[PBEsol] Mn3Co2Al3 (P-6m2): density of states within about 0.2 eV of the Fermi level = 0.730 states/eV per atom, spin polarisation near the Fermi level = -14.93 %, largest spin moment on one atom = 2.967 μB
[LAK] PtTe2 (P-3m1): density of states within about 0.2 eV of the Fermi level = 0.373 states/eV per atom
[MS2] HfZrTa2Si4 (Pmm2): density of states within about 0.2 eV of the Fermi level = 0.390 states/eV per atom
[r2SCAN] BiP6 (C2/m): density of states within about 0.2 eV of the Fermi level = 0.381 states/eV per atom
[PBE] trigonal Ta2W3C2N3 (P3m1), (0001) biaxial strain, ε∥ = +1%, ε⊥ = 0: density of states within about 0.2 eV of the Fermi level = 0.172 states/eV per atom, energy relative to the unstrained cell = 5.627 meV/atom, mean in-plane stress, positive in tension = 8.347 GPa
[r2SCAN] ZrTa2C3 (P-3m1), +2.4% uniaxial strain along [0001], other dimensions held: density of states within about 0.2 eV of the Fermi level = 0.284 states/eV per atom, energy relative to the unstrained cell = 11.02 meV/atom, uniaxial stress, positive in tension = 12.53 GPa
[PBE] monoclinic AgCuGeTe3 (Cm): density of states within about 0.2 eV of the Fermi level = 0.209 states/eV per atom, shear modulus (Hill average) = 15.89 GPa, Young's modulus (Hill average) = 42.42 GPa
[PBEsol] tetragonal MoAs (I41md), using the NbAs cell parameters: density of states within about 0.2 eV of the Fermi level = 0.774 states/eV per atom, mean Fermi velocity = 3.246 10⁵ m/s, shear modulus (Hill average) = 75.36 GPa, Young's modulus (Hill average) = 192.0 GPa, elastic constant C11 = 232.7 GPa, elastic constant C12 = 111.5 GPa
[LDA] tetragonal Mg2CdZnS4 (P4/mmm) (remark: doubtful): density of states within about 0.2 eV of the Fermi level = 0.067 states/eV per atom
[PBE] VSnSe3S, sheet: density of states within about 0.2 eV of the Fermi level = 0.423 states/eV per atom, spin polarisation near the Fermi level = 57.34 %, largest spin moment on one atom = 1.161 μB
[PBE] FeNiH4 (Cmmm): density of states within about 0.2 eV of the Fermi level = 0.573 states/eV per atom, spin polarisation near the Fermi level = -72.05 %, largest spin moment on one atom = 1.944 μB
[optB88-vdW] hexagonal ZnGeN2 (P-6m2), using the ZnSiN2 cell parameters: density of states within about 0.2 eV of the Fermi level = 0.416 states/eV per atom